Computed values

Formula	Symmetry	Theory	Result
hexagonal C40 TiSi2	-	r2SCAN meta-GGA	averaged Ti self-IFC 232 N/m; averaged Si self-IFC 132 N/m
CaGaO(BO3)	Ccc2, orthorhombic	r2SCAN meta-GGA	averaged Ca self-IFC 130 N/m; averaged Ga self-IFC 405 N/m; averaged B self-IFC 629 N/m; averaged O self-IFC 319 N/m
BaZnCl4	Pbcn, orthorhombic	r2SCAN+rVV10	averaged Ba self-IFC 71 N/m; averaged Zn self-IFC 126 N/m; averaged Cl self-IFC 68 N/m
Fe2ZrO5	Cmcm, orthorhombic	r2SCAN+U	averaged Fe self-IFC 246 N/m; averaged Zr self-IFC 386 N/m; averaged O self-IFC 203 N/m